| Crystal | Symmetry | Case | Functional | Remark | Result |
|---|---|---|---|---|---|
| orthorhombic MgCu2O3 | Pmmn, #59 | - | PBEsol+DMFT | - | long-time d-shell moment in the paramagnet (maximum over sites) 0.851 μB; max. instantaneous d moment 0.936 μB |
| TiPtS3Se | P3m1 | - | PBEsol+DMFT | - | long-time d-shell moment in the paramagnet (maximum over sites) 0.231 μB; max. instantaneous d moment 1.484 μB; mass enhancement m*/m 1.153 |
| rhombohedral V2MoP3 | R32, #155 | - | PBEsol+DMFT | - | long-time d-shell moment in the paramagnet (maximum over sites) 0.172 μB; max. instantaneous d moment 1.832 μB; mass enhancement m*/m 1.208 |
| trigonal ReFePt | P3m1, #156 | - | PBEsol+DMFT | not the ground state | long-time d-shell moment in the paramagnet (maximum over sites) 0.969 μB; max. instantaneous d moment 2.075 μB; mass enhancement m*/m 1.802 |
| ZrTiSi2 | Pmn21 | - | PBEsol+DMFT | - | long-time d-shell moment in the paramagnet (maximum over sites) 0.055 μB; max. instantaneous d moment 1.631 μB; mass enhancement m*/m 1.079 |
| Ti3Sn | Cmcm | - | PBEsol+DMFT | - | long-time d-shell moment in the paramagnet (maximum over sites) 0.251 μB; max. instantaneous d moment 1.694 μB; mass enhancement m*/m 1.299 |
| tetragonal CaNb2Ir2 | I4/mmm, #139 | - | PBEsol+DMFT | - | long-time d-shell moment in the paramagnet (maximum over sites) 0.112 μB; max. instantaneous d moment 1.740 μB; mass enhancement m*/m 1.071 |
| tetragonal ScFeGa5 | P4/mmm, #123 | - | PBEsol+DMFT | - | long-time d-shell moment in the paramagnet (maximum over sites) 0.317 μB; max. instantaneous d moment 1.720 μB; mass enhancement m*/m 1.269 |
| orthorhombic TiAl5 | Amm2, #38 | - | PBEsol+DMFT | - | long-time d-shell moment in the paramagnet (maximum over sites) 0.261 μB; max. instantaneous d moment 1.683 μB; mass enhancement m*/m 1.139 |
| orthorhombic PdSnSb2 | Cmmm, #65 | - | PBEsol+DMFT | - | long-time d-shell moment in the paramagnet (maximum over sites) 0.018 μB; max. instantaneous d moment 0.723 μB; mass enhancement m*/m 1.005 |
| cubic ZrFeRhGa | F-43m, #216 | (001) in-plane biaxial strain of -0.75% | PBEsol+DMFT | - | long-time d-shell moment in the paramagnet (maximum over sites) 0.226 μB; max. instantaneous d moment 1.720 μB; mass enhancement m*/m 1.453 |
| monoclinic KRuO3 | P2_1/m, #11 | - | PBEsol+DMFT | - | long-time d-shell moment in the paramagnet (maximum over sites) 0.754 μB; max. instantaneous d moment 1.730 μB; mass enhancement m*/m 1.978 |
| orthorhombic VSi2 (vanadium disilicide) | Fddd, #70 | (100) in-plane biaxial strain of -1.5% | PBEsol+DMFT | - | long-time d-shell moment in the paramagnet (maximum over sites) 0.166 μB; max. instantaneous d moment 1.823 μB; mass enhancement m*/m 1.194 |
| trigonal Ti2S | P-3m1, #164 | - | PBEsol+DMFT | - | long-time d-shell moment in the paramagnet (maximum over sites) 0.074 μB; max. instantaneous d moment 1.625 μB; mass enhancement m*/m 1.192 |
| hexagonal Hf2Nb2Al3 | P6/mmm, #191 | - | PBEsol+DMFT | - | long-time d-shell moment in the paramagnet (maximum over sites) 0.174 μB; max. instantaneous d moment 1.755 μB; mass enhancement m*/m 1.098 |
| orthorhombic CoAsS (cobalt sulfarsenide) | Pmn2_1, #31 | - | PBEsol+DMFT | - | long-time d-shell moment in the paramagnet (maximum over sites) 0.031 μB; max. instantaneous d moment 1.322 μB |